{"compound": "gaseous Fe(CO)2(NH3)", "system": "name: amminedicarbonyliron", "method": "ωB97M-V//ωB97X-D3(BJ)", "remark": "not checked against measurements; spin-contaminated", "adiabatic ionization potential [eV]": 5.66}
{"compound": "divanadium carbide (V2C)", "space_group": "Pbcn", "method": "r2SCAN+rVV10//rev-vdW-DF2", "remark": "not checked against measurements", "free energy of formation at 200 °C from harmonic phonons [eV/atom]": -0.560, "free energy of formation at 300 °C from harmonic phonons [eV/atom]": -0.555, "free energy of formation at 400 °C from harmonic phonons [eV/atom]": -0.549}